Relaxed structures from a DFT study of P on Mo's site at the ⟨100⟩ edge dislocation in Mo (Im-3m)

They can include metastable forms and reference structures, such as a clean host or a free molecule. Learned potentials proposed many of the starting structures, and made any amorphous part.

The defect in the dipole's cell (Mo587P), relaxed in PBEsol with the first 380 atoms held:
588
Lattice="33.1361 0 0 0.0801 30.9729 2.2131 0 0 8.8525" pbc="T T T"
Mo 2.434 0.115 2.214
Mo 15.677 0.063 2.215
Mo 5.752 0.269 2.214
Mo 12.323 0.321 2.215
Mo 9.05 0.395 2.215
Mo 17.471 2.063 2.214
Mo 3.99 2.324 2.214
Mo 14.122 2.3 2.215
Mo 7.349 2.524 2.214
Mo 10.694 2.629 2.215
Mo 15.973 4.303 2.215
Mo 5.458 4.538 2.214
Mo 12.685 4.525 2.216
Mo 8.857 4.796 2.215
Mo 11.289 6.626 2.218
Mo 14.548 6.554 2.215
Mo 6.757 6.777 2.215
Mo 13.34 8.846 2.216
Mo 7.712 9.121 2.216
Mo 10.466 9.086 2.216
Mo 14.979 11.032 2.215
Mo 12.019 11.245 2.215
Mo 6.087 11.284 2.215
Mo 9.059 11.44 2.216
Mo 16.539 13.212 2.215
Mo 13.554 13.409 2.215
Mo 4.524 13.46 2.214
Mo 7.526 13.598 2.215
Mo 10.556 13.59 2.215
Mo 18.055 15.391 2.215
Mo 2.993 15.645 2.214
Mo 15.066 15.583 2.214
Mo 6.005 15.781 2.215
Mo 9.036 15.83 2.215
Mo 12.066 15.757 2.214
Mo 19.566 17.566 2.213
Mo 1.456 17.835 2.215
Mo 16.581 17.763 2.214
Mo 13.58 17.935 2.214
Mo 4.477 17.969 2.215
Mo 10.555 18.044 2.214
Mo 7.514 18.054 2.215
Mo 24.062 19.534 2.213
Mo 21.101 19.73 2.213
Mo 27.034 19.691 2.214
Mo 18.141 19.942 2.214
Mo 30.007 19.87 2.215
Mo 33.016 20.023 2.215
Mo 15.141 20.119 2.214
Mo 2.918 20.157 2.215
Mo 12.102 20.246 2.214
Mo 5.977 20.26 2.215
Mo 9.043 20.297 2.214
Mo 22.655 21.888 2.212
Mo 25.409 21.853 2.213
Mo 28.334 22.049 2.214
Mo 19.781 22.128 2.212
Mo 31.36 22.201 2.214
Mo 1.3 22.333 2.214
Mo 16.776 22.287 2.213
Mo 4.4 22.446 2.214
Mo 13.705 22.431 2.213
Mo 7.506 22.517 2.214
Mo 10.61 22.515 2.213
Mo 26.363 24.197 2.214
Mo 21.832 24.349 2.211
Mo 18.573 24.421 2.213
Mo 29.548 24.352 2.214
Mo 32.73 24.48 2.214
Mo 2.761 24.602 2.214
Mo 15.397 24.58 2.213
Mo 5.925 24.702 2.214
Mo 9.081 24.747 2.214
Mo 12.236 24.702 2.214
Mo 24.264 26.178 2.214
Mo 20.435 26.449 2.213
Mo 27.663 26.436 2.214
Mo 30.955 26.588 2.214
Mo 1.064 26.721 2.214
Mo 17.148 26.671 2.214
Mo 4.29 26.847 2.214
Mo 13.915 26.841 2.214
Mo 7.504 26.938 2.214
Mo 10.705 26.945 2.214
Mo 22.427 28.345 2.214
Mo 25.771 28.451 2.214
Mo 29.13 28.65 2.214
Mo 18.998 28.674 2.214
Mo 32.45 28.802 2.214
Mo 2.599 28.945 2.214
Mo 15.65 28.911 2.214
Mo 5.874 29.08 2.214
Mo 12.366 29.101 2.214
Mo 9.124 29.161 2.214
Mo 20.797 30.653 2.214
Mo 17.444 30.911 2.214
Mo 4.091 0.192 4.427
Mo 13.983 0.196 4.428
Mo 7.407 0.346 4.428
Mo 10.68 0.395 4.428
Mo 15.801 2.174 4.428
Mo 5.661 2.414 4.427
Mo 12.339 2.514 4.428
Mo 9 2.595 4.428
Mo 14.342 4.405 4.428
Mo 7.144 4.661 4.428
Mo 10.455 4.899 4.429
Mo 16.128 6.475 4.428
Mo 12.932 6.615 4.43
Mo 5.148 6.69 4.428
Mo 8.415 6.878 4.427
Mo 14.824 8.769 4.429
Mo 11.86 8.926 4.429
Mo 6.259 9.002 4.428
Mo 9.098 9.301 4.43
Mo 16.474 10.94 4.428
Mo 13.495 11.123 4.428
Mo 4.602 11.191 4.428
Mo 7.555 11.398 4.428
Mo 10.557 11.389 4.429
Mo 15.046 13.31 4.428
Mo 6.022 13.54 4.428
Mo 12.062 13.508 4.428
Mo 9.043 13.622 4.428
Mo 16.56 15.487 4.427
Mo 4.498 15.715 4.428
Mo 13.567 15.676 4.427
Mo 7.518 15.821 4.428
Mo 10.553 15.811 4.428
Mo 21.059 17.467 4.427
Mo 18.075 17.664 4.427
Mo 33.089 17.759 4.428
Mo 2.965 17.906 4.428
Mo 15.084 17.856 4.427
Mo 5.994 18.022 4.428
Mo 12.071 18.002 4.427
Mo 9.035 18.062 4.428
Mo 22.563 19.585 4.426
Mo 25.565 19.577 4.427
Mo 28.519 19.783 4.427
Mo 19.626 19.851 4.427
Mo 31.508 19.949 4.428
Mo 16.647 20.034 4.427
Mo 1.396 20.094 4.428
Mo 4.446 20.214 4.428
Mo 13.624 20.189 4.427
Mo 7.51 20.289 4.427
Mo 10.575 20.283 4.427
Mo 24.022 21.673 4.425
Mo 21.261 22.048 4.425
Mo 26.861 21.973 4.427
Mo 29.839 22.131 4.427
Mo 18.297 22.206 4.426
Mo 32.895 22.269 4.428
Mo 2.85 22.392 4.428
Mo 15.249 22.365 4.427
Mo 5.954 22.488 4.427
Mo 9.06 22.527 4.427
Mo 12.161 22.481 4.427
Mo 24.705 24.096 4.428
Mo 27.972 24.284 4.427
Mo 20.189 24.36 4.425
Mo 31.15 24.417 4.427
Mo 1.182 24.542 4.427
Mo 16.993 24.499 4.427
Mo 13.82 24.648 4.426
Mo 4.346 24.657 4.427
Mo 7.506 24.734 4.427
Mo 10.661 24.736 4.427
Mo 22.665 26.076 4.426
Mo 25.977 26.314 4.427
Mo 29.329 26.518 4.427
Mo 18.779 26.569 4.427
Mo 32.583 26.655 4.427
Mo 2.68 26.786 4.427
Mo 15.537 26.76 4.427
Mo 5.898 26.898 4.427
Mo 12.31 26.905 4.427
Mo 9.107 26.956 4.427
Mo 24.12 28.38 4.427
Mo 20.781 28.46 4.426
Mo 27.459 28.56 4.428
Mo 30.798 28.727 4.428
Mo 17.319 28.801 4.427
Mo 0.96 28.874 4.427
Mo 4.24 29.016 4.427
Mo 14.005 29.014 4.428
Mo 7.503 29.132 4.427
Mo 10.745 29.151 4.428
Mo 19.138 30.778 4.427
Mo 2.434 0.115 6.641
Mo 15.677 0.063 6.641
Mo 5.753 0.269 6.64
Mo 12.323 0.321 6.641
Mo 9.05 0.395 6.641
Mo 17.471 2.063 6.641
Mo 3.99 2.324 6.64
Mo 14.122 2.3 6.641
Mo 7.349 2.524 6.641
Mo 10.694 2.629 6.641
Mo 15.973 4.303 6.641
Mo 5.458 4.538 6.64
Mo 12.685 4.525 6.642
Mo 8.857 4.797 6.641
Mo 11.289 6.626 6.643
Mo 14.548 6.554 6.642
Mo 6.757 6.777 6.641
Mo 13.34 8.846 6.643
Mo 7.712 9.121 6.642
Mo 10.466 9.086 6.643
Mo 14.979 11.032 6.641
Mo 12.019 11.245 6.641
Mo 6.087 11.284 6.641
Mo 9.059 11.44 6.642
Mo 16.539 13.212 6.641
Mo 13.554 13.409 6.641
Mo 4.524 13.46 6.64
Mo 7.526 13.598 6.641
Mo 10.556 13.59 6.641
Mo 18.055 15.391 6.641
Mo 2.993 15.645 6.641
Mo 15.066 15.583 6.64
Mo 6.005 15.781 6.641
Mo 9.036 15.83 6.641
Mo 12.066 15.757 6.641
Mo 19.566 17.566 6.64
Mo 1.456 17.835 6.641
Mo 16.581 17.763 6.64
Mo 13.58 17.935 6.64
Mo 4.477 17.969 6.641
Mo 10.555 18.044 6.64
Mo 7.514 18.054 6.641
Mo 24.062 19.534 6.639
Mo 21.101 19.73 6.64
Mo 27.034 19.691 6.64
Mo 18.141 19.942 6.64
Mo 30.007 19.87 6.641
Mo 33.016 20.023 6.641
Mo 15.141 20.119 6.64
Mo 2.918 20.157 6.641
Mo 12.102 20.246 6.64
Mo 5.977 20.26 6.641
Mo 9.043 20.297 6.64
Mo 22.655 21.888 6.638
Mo 25.409 21.853 6.639
Mo 28.334 22.049 6.641
Mo 19.781 22.128 6.638
Mo 31.36 22.201 6.641
Mo 1.3 22.333 6.641
Mo 16.776 22.287 6.639
Mo 4.4 22.446 6.641
Mo 13.705 22.431 6.64
Mo 7.506 22.517 6.64
Mo 10.61 22.515 6.64
Mo 26.363 24.197 6.64
Mo 21.832 24.348 6.638
Mo 18.573 24.421 6.639
Mo 29.548 24.352 6.64
Mo 32.73 24.48 6.64
Mo 2.761 24.602 6.641
Mo 15.397 24.58 6.64
Mo 5.925 24.702 6.64
Mo 9.081 24.747 6.64
Mo 12.236 24.702 6.64
Mo 24.264 26.178 6.64
Mo 20.435 26.449 6.639
Mo 27.662 26.436 6.641
Mo 30.955 26.588 6.64
Mo 1.064 26.721 6.64
Mo 17.148 26.671 6.64
Mo 4.29 26.847 6.64
Mo 13.915 26.841 6.64
Mo 7.504 26.938 6.64
Mo 10.705 26.945 6.64
Mo 22.427 28.345 6.64
Mo 25.771 28.451 6.64
Mo 29.13 28.65 6.641
Mo 18.998 28.674 6.64
Mo 32.45 28.802 6.641
Mo 2.599 28.945 6.64
Mo 15.65 28.911 6.64
Mo 5.874 29.08 6.64
Mo 12.366 29.101 6.641
Mo 9.124 29.161 6.64
Mo 20.797 30.653 6.64
Mo 17.444 30.911 6.64
Mo 4.091 0.192 8.854
Mo 13.983 0.196 8.854
Mo 7.407 0.346 8.854
Mo 10.68 0.395 8.855
Mo 15.801 2.174 8.855
Mo 5.661 2.414 8.854
Mo 12.339 2.514 8.855
Mo 9 2.595 8.855
Mo 14.341 4.405 8.855
Mo 7.144 4.661 8.855
Mo 10.456 4.897 8.856
Mo 16.128 6.475 8.855
Mo 12.932 6.615 8.857
Mo 5.148 6.69 8.855
Mo 8.415 6.878 8.854
Mo 14.824 8.769 8.856
Mo 11.86 8.926 8.856
Mo 6.259 9.002 8.855
Mo 9.098 9.301 8.856
Mo 16.474 10.94 8.855
Mo 13.495 11.123 8.855
Mo 4.602 11.192 8.854
Mo 7.555 11.398 8.854
Mo 10.557 11.389 8.855
Mo 15.046 13.31 8.855
Mo 6.022 13.54 8.855
Mo 12.062 13.508 8.855
Mo 9.043 13.622 8.855
Mo 16.56 15.487 8.854
Mo 4.498 15.715 8.855
Mo 13.567 15.676 8.854
Mo 7.518 15.821 8.855
Mo 10.553 15.811 8.854
Mo 21.059 17.467 8.853
Mo 18.075 17.664 8.854
Mo 33.089 17.759 8.855
Mo 2.965 17.906 8.854
Mo 15.084 17.856 8.854
Mo 5.994 18.022 8.855
Mo 12.071 18.002 8.854
Mo 9.035 18.062 8.854
Mo 22.563 19.585 8.853
Mo 25.565 19.577 8.854
Mo 28.519 19.783 8.854
Mo 19.626 19.851 8.853
Mo 31.508 19.949 8.854
Mo 16.647 20.034 8.854
Mo 1.396 20.094 8.855
Mo 4.446 20.214 8.854
Mo 13.624 20.189 8.854
Mo 7.51 20.289 8.854
Mo 10.575 20.283 8.854
Mo 24.022 21.673 8.852
Mo 21.261 22.048 8.852
Mo 26.862 21.973 8.853
Mo 29.839 22.131 8.854
Mo 18.297 22.206 8.853
Mo 32.895 22.269 8.854
Mo 2.85 22.392 8.854
Mo 15.249 22.365 8.853
Mo 5.954 22.488 8.854
Mo 9.06 22.527 8.854
Mo 12.161 22.481 8.854
Mo 24.705 24.096 8.854
Mo 27.972 24.284 8.854
Mo 20.189 24.36 8.852
Mo 31.15 24.417 8.854
Mo 1.182 24.542 8.854
Mo 16.992 24.499 8.854
Mo 13.82 24.648 8.853
Mo 4.346 24.657 8.854
Mo 7.506 24.734 8.854
Mo 10.661 24.736 8.853
Mo 22.666 26.076 8.853
Mo 25.977 26.314 8.854
Mo 29.329 26.518 8.854
Mo 18.779 26.569 8.853
Mo 32.583 26.655 8.854
Mo 2.68 26.786 8.854
Mo 15.537 26.76 8.854
Mo 5.898 26.898 8.854
Mo 12.31 26.905 8.854
Mo 9.107 26.956 8.854
Mo 24.121 28.38 8.854
Mo 20.781 28.46 8.853
Mo 27.459 28.56 8.855
Mo 30.798 28.727 8.854
Mo 17.319 28.801 8.854
Mo 0.96 28.874 8.854
Mo 4.24 29.016 8.854
Mo 14.005 29.014 8.854
Mo 7.503 29.132 8.854
Mo 10.745 29.151 8.854
Mo 19.138 30.778 8.854
Mo 24 1.821 2.217
Mo 20.756 1.874 2.214
Mo 27.247 1.899 2.213
Mo 30.518 2.036 2.217
Mo 0.668 2.174 2.215
Mo 22.419 4.032 2.216
Mo 25.617 4.039 2.215
Mo 19.208 4.134 2.215
Mo 28.829 4.133 2.217
Mo 32.051 4.257 2.216
Mo 2.163 4.388 2.215
Mo 24.045 6.233 2.211
Mo 20.889 6.274 2.215
Mo 27.194 6.279 2.217
Mo 17.726 6.395 2.215
Mo 30.35 6.379 2.212
Mo 0.384 6.496 2.216
Mo 3.569 6.623 2.215
Mo 19.42 8.543 2.217
Mo 22.517 8.46 2.216
Mo 25.628 8.458 2.226
Mo 28.707 8.531 2.229
Mo 31.813 8.643 2.217
Mo 16.345 8.687 2.215
Mo 1.756 8.773 2.217
Mo 4.786 8.926 2.214
Mo 21.023 10.726 2.216
Mo 24.085 10.67 2.213
Mo 27.145 10.718 2.211
Mo 30.197 10.811 2.212
Mo 0.1 10.95 2.215
Mo 17.982 10.855 2.215
Mo 3.111 11.104 2.214
Mo 22.569 12.926 2.215
Mo 25.607 12.917 2.214
Mo 19.542 13.038 2.215
Mo 28.644 13.004 2.213
Mo 31.662 13.137 2.215
Mo 1.53 13.294 2.215
Mo 24.086 15.137 2.217
Mo 21.056 15.216 2.215
Mo 27.115 15.189 2.213
Mo 30.126 15.323 2.218
Mo 33.127 15.486 2.215
Mo 22.565 17.385 2.213
Mo 25.594 17.374 2.214
Mo 28.596 17.513 2.215
Mo 31.589 17.68 2.214
Mo 24.072 30.582 2.214
Mo 27.368 30.708 2.215
Mo 30.685 30.862 2.215
Mo 0.775 0.04 4.427
Mo 22.374 1.822 4.427
Mo 25.618 1.846 4.427
Mo 19.113 1.961 4.427
Mo 28.88 1.963 4.428
Mo 32.162 2.1 4.428
Mo 2.324 2.247 4.427
Mo 24.021 4.027 4.428
Mo 20.819 4.071 4.428
Mo 27.221 4.081 4.428
Mo 17.586 4.215 4.428
Mo 30.43 4.197 4.428
Mo 0.528 4.322 4.428
Mo 3.788 4.457 4.427
Mo 22.464 6.238 4.428
Mo 25.623 6.249 4.428
Mo 19.305 6.327 4.428
Mo 28.759 6.333 4.428
Mo 31.931 6.433 4.428
Mo 1.965 6.558 4.427
Mo 24.078 8.446 4.427
Mo 20.982 8.493 4.428
P 27.168 8.473 4.431
Mo 17.878 8.609 4.428
Mo 30.252 8.584 4.428
Mo 0.203 8.706 4.428
Mo 3.275 8.844 4.427
Mo 22.555 10.694 4.427
Mo 25.628 10.666 4.427
Mo 19.501 10.784 4.428
Mo 28.665 10.751 4.428
Mo 31.718 10.884 4.428
Mo 1.609 11.024 4.428
Mo 24.093 12.902 4.427
Mo 27.127 12.947 4.427
Mo 21.056 12.969 4.427
Mo 18.038 13.116 4.428
Mo 30.15 13.059 4.428
Mo 33.162 13.212 4.427
Mo 3.026 13.377 4.427
Mo 25.603 15.148 4.427
Mo 22.567 15.165 4.427
Mo 19.552 15.299 4.428
Mo 28.622 15.255 4.427
Mo 31.629 15.409 4.428
Mo 1.493 15.567 4.428
Mo 24.078 17.351 4.427
Mo 27.098 17.43 4.427
Mo 30.092 17.594 4.428
Mo 22.44 30.578 4.426
Mo 25.714 30.63 4.427
Mo 29.03 30.784 4.427
Mo 32.343 30.935 4.427
Mo 23.999 1.82 6.638
Mo 20.756 1.874 6.64
Mo 27.247 1.899 6.642
Mo 30.518 2.036 6.639
Mo 0.668 2.174 6.641
Mo 22.419 4.032 6.639
Mo 25.616 4.039 6.64
Mo 19.208 4.134 6.64
Mo 28.829 4.133 6.639
Mo 32.051 4.257 6.64
Mo 2.163 4.388 6.64
Mo 24.045 6.233 6.644
Mo 20.889 6.274 6.64
Mo 27.194 6.278 6.638
Mo 17.727 6.395 6.641
Mo 30.351 6.379 6.644
Mo 0.384 6.496 6.64
Mo 3.569 6.623 6.641
Mo 19.42 8.543 6.639
Mo 22.517 8.459 6.639
Mo 25.629 8.458 6.626
Mo 28.706 8.53 6.629
Mo 31.813 8.642 6.64
Mo 16.345 8.687 6.642
Mo 1.756 8.773 6.638
Mo 4.786 8.926 6.641
Mo 21.023 10.726 6.64
Mo 24.085 10.67 6.641
Mo 27.146 10.718 6.645
Mo 30.198 10.811 6.644
Mo 0.1 10.95 6.64
Mo 17.983 10.854 6.641
Mo 3.111 11.104 6.64
Mo 22.57 12.926 6.639
Mo 25.607 12.917 6.64
Mo 19.542 13.038 6.64
Mo 28.644 13.004 6.642
Mo 31.662 13.137 6.64
Mo 1.53 13.294 6.64
Mo 24.085 15.138 6.637
Mo 21.056 15.216 6.64
Mo 27.115 15.189 6.64
Mo 30.126 15.323 6.638
Mo 33.127 15.486 6.641
Mo 22.565 17.384 6.64
Mo 25.594 17.374 6.641
Mo 28.596 17.513 6.641
Mo 31.589 17.68 6.641
Mo 24.071 30.582 6.64
Mo 27.368 30.709 6.641
Mo 30.687 30.861 6.641
Mo 0.777 0.039 8.854
Mo 22.377 1.825 8.853
Mo 25.62 1.849 8.854
Mo 19.116 1.961 8.854
Mo 28.878 1.967 8.854
Mo 32.158 2.102 8.854
Mo 2.321 2.248 8.853
Mo 24.015 4.022 8.854
Mo 20.815 4.071 8.854
Mo 27.222 4.101 8.854
Mo 17.585 4.215 8.854
Mo 30.437 4.193 8.854
Mo 0.532 4.323 8.854
Mo 3.79 4.457 8.854
Mo 22.466 6.242 8.854
Mo 25.614 6.248 8.853
Mo 19.303 6.327 8.854
Mo 28.774 6.325 8.854
Mo 31.93 6.437 8.855
Mo 1.967 6.559 8.854
Mo 24.072 8.447 8.854
Mo 20.972 8.493 8.853
Mo 27.167 8.489 8.854
Mo 17.876 8.609 8.855
Mo 30.259 8.582 8.855
Mo 0.213 8.705 8.854
Mo 3.277 8.844 8.854
Mo 22.552 10.686 8.853
Mo 25.609 10.68 8.853
Mo 19.499 10.784 8.854
Mo 28.677 10.756 8.854
Mo 31.719 10.876 8.854
Mo 1.611 11.024 8.854
Mo 24.087 12.908 8.853
Mo 27.127 12.932 8.854
Mo 21.053 12.969 8.854
Mo 18.037 13.117 8.854
Mo 30.155 13.064 8.854
Mo 33.165 13.213 8.854
Mo 3.027 13.377 8.853
Mo 25.604 15.146 8.853
Mo 22.569 15.162 8.853
Mo 19.554 15.298 8.854
Mo 28.621 15.254 8.854
Mo 31.627 15.407 8.854
Mo 1.492 15.566 8.854
Mo 24.078 17.35 8.853
Mo 27.099 17.432 8.853
Mo 30.092 17.594 8.854
Mo 22.441 30.578 8.854
Mo 25.714 30.63 8.854
Mo 29.029 30.784 8.855
Mo 32.343 30.936 8.855

The defect in the perfect supercell (Mo251P), relaxed in PBEsol with the first 46 atoms held:
252
Lattice="21.9088 0 0 10.9544 19.9182 0 0 0 8.8525" pbc="T T T"
Mo 10.954 2.213 0
Mo 10.954 6.639 0
Mo 9.39 8.853 0
Mo 12.519 8.853 0
Mo 15.649 8.853 0
Mo 20.344 11.066 0
Mo 23.474 11.066 0
Mo 26.604 11.066 0
Mo 21.909 13.279 0
Mo 21.909 17.705 0
Mo 10.954 0 2.213
Mo 10.954 4.426 2.213
Mo 9.39 6.639 2.213
Mo 12.519 6.639 2.213
Mo 7.825 8.853 2.213
Mo 10.954 8.853 2.213
Mo 14.084 8.853 2.213
Mo 18.779 11.066 2.213
Mo 21.909 11.066 2.213
Mo 25.039 11.066 2.213
Mo 20.344 13.279 2.213
Mo 23.474 13.279 2.213
Mo 21.909 15.492 2.213
Mo 10.954 2.213 4.426
Mo 10.954 6.639 4.426
Mo 9.39 8.853 4.426
Mo 12.519 8.853 4.426
Mo 15.649 8.853 4.426
Mo 20.344 11.066 4.426
Mo 23.474 11.066 4.426
Mo 26.604 11.066 4.426
Mo 21.909 13.279 4.426
Mo 21.909 17.705 4.426
Mo 10.954 0 6.639
Mo 10.954 4.426 6.639
Mo 9.39 6.639 6.639
Mo 12.519 6.639 6.639
Mo 7.825 8.853 6.639
Mo 10.954 8.853 6.639
Mo 14.084 8.853 6.639
Mo 18.779 11.066 6.639
Mo 21.909 11.066 6.639
Mo 25.039 11.066 6.639
Mo 20.344 13.279 6.639
Mo 23.474 13.279 6.639
Mo 21.909 15.492 6.639
P 0.002 0.003 0.001
Mo 6.242 0 0
Mo 9.386 0 0
Mo 12.522 0 -0.001
Mo 18.783 0.003 0
Mo 14.087 2.213 0
Mo 17.216 2.216 -0.001
Mo 20.35 2.203 -0.001
Mo 3.124 4.416 0
Mo 6.252 4.424 -0.001
Mo 9.388 4.425 -0.001
Mo 12.519 4.425 0
Mo 15.655 4.426 -0.001
Mo 7.826 6.64 -0.001
Mo 14.083 6.641 0
Mo 17.212 6.643 -0.001
Mo 6.259 8.849 0
Mo 21.909 8.847 -0.001
Mo 18.779 8.851 -0.001
Mo 7.825 11.068 0
Mo 10.954 11.072 0
Mo 14.084 11.069 0
Mo 17.213 11.068 -0.001
Mo 9.39 13.284 0
Mo 12.519 13.285 0.001
Mo 15.65 13.277 0
Mo 18.78 13.279 -0.001
Mo 25.037 13.278 0
Mo 28.168 13.277 0
Mo 10.954 15.499 0
Mo 14.079 15.502 0.001
Mo 17.208 15.494 0
Mo 20.344 15.493 -0.001
Mo 23.475 15.493 0
Mo 26.611 15.494 0
Mo 12.513 17.716 -0.001
Mo 25.042 17.706 0
Mo 28.173 17.704 0
Mo 31.313 17.723 0
Mo 1.549 0 2.195
Mo 4.691 0.001 2.211
Mo 7.822 0.001 2.209
Mo 14.086 0 2.212
Mo 17.216 0 2.212
Mo 20.354 0.001 2.197
Mo 3.123 2.206 2.214
Mo 6.255 2.213 2.211
Mo 9.387 2.212 2.213
Mo 12.52 2.212 2.213
Mo 15.651 2.212 2.212
Mo 18.782 2.207 2.214
Mo 21.906 2.209 2.208
Mo 4.691 4.424 2.212
Mo 7.823 4.426 2.211
Mo 14.085 4.426 2.213
Mo 17.217 4.424 2.211
Mo 20.344 4.423 2.211
Mo 23.474 4.422 2.212
Mo 6.258 6.637 2.213
Mo 15.65 6.639 2.213
Mo 18.781 6.632 2.209
Mo 21.908 6.634 2.213
Mo 25.036 6.632 2.21
Mo 17.215 8.855 2.213
Mo 20.344 8.851 2.212
Mo 23.474 8.851 2.213
Mo 26.604 8.854 2.213
Mo 6.259 11.063 2.214
Mo 9.389 11.068 2.213
Mo 12.518 11.068 2.214
Mo 15.649 11.065 2.214
Mo 7.826 13.287 2.209
Mo 10.955 13.286 2.215
Mo 14.083 13.287 2.21
Mo 17.212 13.281 2.213
Mo 26.605 13.28 2.213
Mo 9.388 15.497 2.212
Mo 12.517 15.496 2.214
Mo 15.645 15.495 2.212
Mo 18.778 15.494 2.212
Mo 25.04 15.492 2.212
Mo 28.171 15.495 2.212
Mo 10.956 17.709 2.21
Mo 14.079 17.713 2.216
Mo 17.21 17.706 2.212
Mo 20.343 17.706 2.213
Mo 23.476 17.705 2.213
Mo 26.607 17.707 2.211
Mo 29.74 17.712 2.214
Mo 0 0 4.425
Mo 3.119 0.001 4.426
Mo 6.248 0 4.425
Mo 9.389 0 4.425
Mo 12.52 0 4.428
Mo 15.66 0 4.426
Mo 18.789 0 4.425
Mo 1.565 2.207 4.426
Mo 4.689 2.21 4.426
Mo 7.823 2.212 4.425
Mo 14.084 2.212 4.426
Mo 17.219 2.21 4.426
Mo 20.342 2.206 4.424
Mo 3.127 4.422 4.425
Mo 6.255 4.423 4.426
Mo 9.388 4.426 4.426
Mo 12.518 4.426 4.426
Mo 15.651 4.424 4.425
Mo 18.78 4.422 4.425
Mo 21.909 4.403 4.424
Mo 4.694 6.639 4.426
Mo 7.824 6.639 4.426
Mo 14.084 6.639 4.426
Mo 17.216 6.639 4.425
Mo 20.346 6.633 4.424
Mo 23.472 6.633 4.425
Mo 6.26 8.851 4.426
Mo 18.779 8.851 4.425
Mo 21.908 8.85 4.426
Mo 25.038 8.85 4.426
Mo 7.825 11.068 4.426
Mo 10.955 11.069 4.426
Mo 14.083 11.068 4.427
Mo 17.213 11.069 4.426
Mo 9.39 13.285 4.426
Mo 12.517 13.286 4.427
Mo 15.647 13.281 4.426
Mo 18.779 13.28 4.426
Mo 25.04 13.28 4.426
Mo 28.169 13.279 4.426
Mo 10.954 15.516 4.427
Mo 14.082 15.498 4.426
Mo 17.212 15.495 4.426
Mo 20.345 15.493 4.426
Mo 23.475 15.492 4.426
Mo 26.608 15.495 4.425
Mo 29.735 15.497 4.426
Mo 12.52 17.714 4.427
Mo 15.644 17.709 4.426
Mo 18.779 17.707 4.425
Mo 25.04 17.707 4.426
Mo 28.174 17.709 4.426
Mo 31.297 17.712 4.425
Mo 4.692 0.001 6.639
Mo 7.822 0 6.639
Mo 14.086 0 6.643
Mo 17.218 -0.001 6.64
Mo 3.123 2.207 6.637
Mo 6.256 2.211 6.64
Mo 9.387 2.213 6.639
Mo 12.52 2.212 6.639
Mo 15.652 2.212 6.64
Mo 18.784 2.206 6.635
Mo 21.905 2.21 6.64
Mo 4.692 4.424 6.639
Mo 7.823 4.426 6.639
Mo 14.085 4.425 6.64
Mo 17.217 4.424 6.639
Mo 20.345 4.423 6.637
Mo 23.475 4.422 6.64
Mo 6.258 6.638 6.639
Mo 15.65 6.639 6.639
Mo 18.78 6.633 6.641
Mo 21.908 6.634 6.637
Mo 25.036 6.632 6.642
Mo 17.214 8.855 6.638
Mo 20.344 8.851 6.638
Mo 23.474 8.851 6.638
Mo 26.604 8.854 6.638
Mo 6.259 11.064 6.64
Mo 9.389 11.068 6.639
Mo 12.519 11.068 6.639
Mo 15.648 11.065 6.639
Mo 7.827 13.287 6.642
Mo 10.955 13.285 6.638
Mo 14.082 13.288 6.642
Mo 17.213 13.28 6.639
Mo 26.605 13.28 6.639
Mo 9.389 15.496 6.639
Mo 12.518 15.497 6.64
Mo 15.646 15.495 6.64
Mo 18.779 15.493 6.639
Mo 25.04 15.493 6.641
Mo 28.172 15.495 6.64
Mo 10.956 17.711 6.644
Mo 14.08 17.712 6.636
Mo 17.211 17.707 6.64
Mo 20.343 17.706 6.639
Mo 23.476 17.706 6.639
Mo 26.608 17.706 6.64
Mo 29.74 17.713 6.637
Mo 1.554 0 6.654
Mo 20.359 0.001 6.655
Mo 15.666 0 8.851
Mo 1.55 2.195 8.851
Mo 4.689 2.215 8.851
Mo 7.821 2.213 8.851
Mo 18.784 4.418 8.851
Mo 21.908 4.42 8.851
Mo 4.695 6.641 8.851
Mo 20.344 6.635 8.85
Mo 23.473 6.635 8.852
Mo 25.038 8.85 8.852
Mo 29.739 15.503 8.852
Mo 15.647 17.703 8.852
Mo 18.776 17.706 8.852
Mo 14.08 19.915 8.85
